Computed values

tetragonal ZnAsO₂Cl [P4mm, No. 99] by r2SCAN+D4 → net magnetization 0.00 μB/atom
tetragonal TbFe₂Si₂ [I4/mmm, No. 139], (001) surface plane, different cut, spin-unpolarized by DFT-r2SCAN → work function Φ 2.21 eV